Simulation summary

AlN (P6₃mc), periodically ordered alloy containing 1 Bi_N per 8 N lattice sites, wurtzite structure, neutral Al8N7Bi cell of symmetry P3m1, in shear on (10-10) along [-12-10], other stresses relaxed / r2SCAN / change in volume when sheared to 15.5% strain: -0.4 % / change in volume when sheared to 17.5% strain: -0.4 %
amorphous In-Ga-Zn-O (In:Ga:Zn = 3:1:1), O atom (bonded to 2 In and 1 Ga; 2.93 Å from the defect) at an O vacancy holding one H (charge +1; as H on metal; the missing O was bonded to 2 In and 1 Ga; nearest metals Ga at 1.8 Å, In at 2.1 Å, In at 2.6 Å, In at 3.2 Å and In at 3.7 Å) / r2SCAN (remark: such values missed their lab check; a learned potential made the glass) / oxygen-17 quadrupolar coupling C_Q: 5.92 MHz / asymmetry η_Q of the quadrupole coupling tensor: 0.19
HfN (Fm-3m), free-standing 0.43 nm diameter [110] nanowire, 4 atoms per repeat, as Hf2N2 / r2SCAN (remark: this method missed its lab check on elements' work functions; magnetic here, unlike the bulk, perhaps spuriously; counted from a Fermi level inside its gap) / workfunction ϕ: 3.87 eV
NH₂- and NH-containing a-Si₃N₄ in a rearranged atomic configuration, one impact of a neutral 25 eV H atom, incident along the normal, aimed at a point 0.1 Å from the highest Si atom, on a line that passes 0.60 Å from H 0.7 Å above the top and 0.66 Å from N at the top, slab at 0 K, at the moment of the greatest force on the projectile / PBEsol on r2SCAN geometries (remark: not checked against measurements; one trajectory, not a mean; a learned potential made the glass) / potential energy V (zero for the slab at rest with the projectile far away): 18.59 eV
ordered Mg₀.₁₂₅Zn₀.₈₇₅Se (F4̄3m), aluminum interstitial defect (Alᵢ), an ordered alloy / r2SCAN (remark: the guest may have taken a host atom's site) / nearest-neighbour distance d_NN of Al (neighbour: Se), charge +3: 2.38 Å / nearest-neighbour distance d_NN of Al (neighbour: Zn), charge +1: 2.42 Å
gaseous Hf(OiPr), name: isopropoxohafnium / G0W0@ωB97X-D3(BJ)//ωB97X-D3(BJ) (remark: not checked against measurements) / binding energy of occupied level 1 counted down from the HOMO, degenerate levels counted once: 5.8 eV / binding energy of occupied level 2 counted down from the HOMO, degenerate levels counted once: 6.4 eV / binding energy of occupied level 3 counted down from the HOMO, degenerate levels counted once: 7.0 eV / binding energy of occupied level 4 counted down from the HOMO, degenerate levels counted once: 10.9 eV / binding energy of occupied level 5 counted down from the HOMO, degenerate levels counted once: 13.2 eV / binding energy of occupied level 6 counted down from the HOMO, degenerate levels counted once: 13.9 eV
rutile TiO₂ (P4₂/mnm), iridium-on-titanium substitution (Ir(Ti)), net spin 0 μB at charge -1 and 1 μB at charge -2 / DD-r2SCAN (remark: depends on the cell's size; such values missed their lab check) / E_rel (q = -1, from the q = -2 geometry): 0.77 eV / Huang–Rhys factor S for relaxation in charge state -1 from the geometry of charge state -2: 20 / effective phonon energy at charge -1, -1/-2 configuration coordinate: 30 meV / effective phonon energy at charge -2, -1/-2 configuration coordinate: 26 meV
gas-phase ion-pair formation e⁻ + Ti(tBu)(OMe)3 → Ti(OMe)3⁻ + tBu⁺ + e⁻ / PBE0-D3(BJ)//ωB97X-D3(BJ) (remark: not checked against measurements) / thermochemical threshold E_th(0 K): 8.77 eV
protonolysis reaction Sn(NH₂)₃Cl(g) + NH₃(g) → Sn(NH₂)₄(g) + HCl(g) / collision-limit rate theory on CCSD(T)//ωB97X-D3(BJ) (remark: the same calculation in ωB97M-V missed its lab check on rates; no saddle was found, and the real rate may be far lower) / base-10 logarithm of an upper limit to the limiting high-pressure rate constant k_∞ in cm³ molecule⁻¹ s⁻¹ at 100 °C: -22.4 / base-10 logarithm of an upper limit to the limiting high-pressure rate constant k_∞ in cm³ molecule⁻¹ s⁻¹ at 200 °C: -19.7 / base-10 logarithm of an upper limit to the limiting high-pressure rate constant k_∞ in cm³ molecule⁻¹ s⁻¹ at 300 °C: -17.9 / base-10 logarithm of an upper limit to the limiting high-pressure rate constant k_∞ in cm³ molecule⁻¹ s⁻¹ at 400 °C: -16.6
atomic C on the Al-terminated γ-TiAl(110) surface, indices of the four-atom cell, 1.5 C atoms/nm², most stable site / rev-vdW-DF2 / lowest of the three vibrational frequencies of C (host atoms fixed): 484 cm⁻¹ / frequency ν of the second stiffest of the three localized C modes with the host held fixed: 498 cm⁻¹ / highest of the three vibrational frequencies of C (host atoms fixed): 613 cm⁻¹
the reaction CH* → C* + H* on Si-terminated tetragonal WSi2(112) precovered with 4.8 F per nm², 1.24 nm² cell / rev-vdW-DF2 (remark: not checked against measurements; the surface itself rearranges) / energy of reaction with all species adsorbed separately: 1.14 eV
single Ge adatom on Ge(100)-(2×1), with one H on each dimer atom / transition-state theory on r2SCAN+rVV10 (remark: this method missed its lab check on barriers; the program warned about an electronic state; the prefactor is assumed, and may be tenfold off) / site-to-site jump frequency per path along the second-easiest direction at 25 °C: 1.7e-11 s⁻¹ / site-to-site jump frequency per path along the second-easiest direction at 100 °C: 1.2e-06 s⁻¹ / site-to-site jump frequency per path along the second-easiest direction at 250 °C: 0.41 s⁻¹ / site-to-site jump frequency per path along the second-easiest direction at 400 °C: 510 s⁻¹
Sn6 supported on H-capped Si(111), with a single H atom per top-layer Si atom, lowest form found, unreacted with the surface / PBEsol (remark: the same calculation in r2SCAN+rVV10 missed its lab check; the intact adatom is only metastable; rests on an intact structure that is metastable against reacting with the surface; a cluster changed between flat and heaped in this method; the flat form isn't level) / detachment energy of one atom to an isolated adatom: 2.72 eV
intermediate of the gas-phase silylation Ir(hfac)(CO)2 + Si2H6 → Ir(SiH3)(CO)2 + SiH3OC(CF3)(CHC(CF3)(O)), singlet, whose only reacting bonds are the old Ir-O and the new Ir-Si; hfac: hexafluoroacetylacetonate / ωB97X-D3(BJ) / entropy minus the summed entropies of the isolated reactants, all at 1 bar and 298 K: -158.0 J/(mol K) / r_Ir–Si (extra reactant–reactant bond): 2.40 Å / bond order (Mayer) of the additional Ir···Si bonding interaction between the reactants: 0.79 / q_Hirshfeld (first reactant fragment): 0.10 e
amorphous In-Ga-Zn oxide (In:Ga:Zn = 2:1:3), Ga atom (bonded to 5 O; 2.69 Å from the defect) at an O vacancy holding one H (charge +1; as H on metal; the missing O was bonded to 3 In; nearest metals In at 2.1 Å, In at 2.2 Å, In at 2.6 Å, Ga at 2.7 Å and Ga at 3.2 Å) / HSE06 on r2SCAN geometries (remark: such values missed their lab check; a learned potential made the glass) / NQCC C_Q for Ga-71: 18.5 MHz
free-standing (001) slab of monoclinic (P21/c) ZrO₂ with 6 cation layers, 2×1 cell, bare, doped with 2 La for Zr and 1 O vacancy per 54 Å² cell, dopants in the second cation layer / PBEsol on r2SCAN+rVV10 geometries (remark: not checked against measurements; includes a lasting rearrangement of the host) / solution energy (hexagonal La₂O₃ consumed, monoclinic ZrO₂ formed): -0.262 eV per La / dopant-induced shift in the vacuum-level step ΔE_vac (dopant side minus far side): -0.46 eV
decomposition of adsorbed Ru(CH₃C(CH₂)CH₃)Cl₃ to adsorbed RuCl₃ and CH₃C(CH₂)CH₃ species on the Al/Ru-terminated (110) surface of RuAl / rev-vdW-DF2 (remark: the barrier may be far too high, as the path may not begin at the reactant's lowest pose) / transition-state Ru–C bond length for the bond being broken: 3.02 Å / modulus of the imaginary harmonic frequency of the transition structure on a rigid slab: 105 cm⁻¹ / net Bader charge of the adsorbate at the transition state: -1.55 e / ZPE(TS) − ZPE(reactant state): -0.07 eV
GaAl3P4 (P-43m), interstitial Si, an ordered alloy / G0W0@r2SCAN + r2SCAN relaxation energies (remark: a lower state may be missing; a charge may not be stable; not converged with the cell's size; not checked against measurements) / acceptor ionization energy (0/1-): 2.45 eV
HfC (Fm3̄m), calcium-on-hafnium substitution (Ca(Hf)), rich limits set by the pure elements or spontaneous vacancies, ignoring other compounds / r2SCAN (remark: not checked against measurements) / Ca impurity formation energy in the Hf-rich limit, referenced to bulk Ca: 3.75 eV / Ca impurity formation energy in the C-rich limit, referenced to bulk Ca: 2.30 eV
ferroelectric Pca2_1 Hf₀.₅Zr₀.₅O₂(111) film sandwiched between Ru(0001) electrodes under short-circuit conditions, 6 cation planes thick, ordered alloy, hcp Ru strained to fit the film, abrupt single-domain model, polarization counted from cubic fluorite, with W in place of the metal of the electrode's first plane at its top interface / RPBE on r2SCAN+rVV10 geometries (remark: not checked against measurements; such voltages were far off in lab checks, mostly with the wrong sign) / built-in potential at zero displacement field (top minus bottom electron barrier): -0.45 V
C (Fd3̄m), calcium on a lattice site (Ca(C)), neutral / r2SCAN + T-matrix and Boltzmann transport (remark: this method missed its lab check; rough, as its electronic state depends on the k-points; sensitive to a small gap between the defect's levels) / lattice heat conductivity for 1 × 10¹⁷ defects per cubic centimetre at 300 K: 2310 W/m-K / lattice thermal conductivity at 300 K for a defect concentration of 1 × 10¹⁸ cm⁻³: 2130 W/m-K / phonon thermal conductivity at 300 K and a defect density of 1 × 10¹⁹ cm⁻³: 1360 W/m-K / lattice thermal conductivity at 300 K for a defect concentration of 1 × 10²⁰ cm⁻³: 487 W/m-K
As dangling bond (backed by one As, one Ga and one In) with added SH near the interface of Al₂O₃ on As-terminated In₀.₅Ga₀.₅As(001), 0.9 Å into the In0.5Ga0.5As from interface 1, the upper As-terminated (001) face of In0.5Ga0.5As against Al2O3 / HSE06 (remark: one site in one model; the site was built around H, so may be tight; a lower structure may be missing; the passivant doesn't stay bonded at the defect; the defect moves or rebonds away from this site; not checked against measurements) / SH binding energy (positive = bound) vs. the free radical, charge state -1 before and after: 1.49 eV
SiO₂ (amorphous, F coverage 4.1 nm⁻²), etch step (*O)SiF3 + FNO(g) → *ONO + SiF4(g) (FNO breaking the last Si-O back bond; once the site has reacted with 2 HF), at the Si that starts bonded to F at 1.56, F at 1.57, F at 1.57 and O at 1.60 Å, whose 1.60 Å bond breaks, 1.45 nm² cell / r2SCAN+rVV10 (remark: one patch of a glass that a learned potential made; one site of one small amorphous model; the surface is metastable, as it has a lower form) / vibrational zero-point correction to ΔE‡ with respect to the pre-reaction adsorption complex: 0.02 eV / ΔE_ZPE of the transition state vs. separated reactants: 0.05 eV / zero-point energy term in the adsorption energy of the pre-reaction complex: 0.03 eV / ZPE correction to the reaction energy (separated reactants → separated products): 0.01 eV
amorphous In-Ga-Zn oxide (In:Ga:Zn = 1:4:1), O atom (of those within 4 Å) whose 1s level changes most at an O vacancy holding two H (charge 0) / r2SCAN ΔSCF (remark: not checked against measurements; a learned potential made the glass; some sites include a lasting rearrangement of the glass) / mean O 1s binding energy of 8 sites minus that of all O atoms in the defect-free film: 0.13 eV / O 1s BE shift vs. the defect-free film's O mean (lowest of 8 sites): -0.73 eV / ΔBE(O 1s) relative to the O mean in the defect-free film (max of 8 sites): 0.89 eV / O 1s XPS BE shift variability between sites (1 SD, n = 8): 0.55 eV